Calculated properties

r2SCAN on HSE06 geometries run on wurtzite aluminum nitride, Na dopant on an Al site, charge 0, spin 1, about Cs symmetry, nucleus: Al with 4 N at 1.87 to 1.89 Å, 1.89 Å from the atom with the most spin, mean of 2 alike finished: aluminum-27 nuclear quadrupole coupling eQV_zz/h = 3.78 MHz, N↑ − N↓ in the atom's Voronoi cell = -0.004 electrons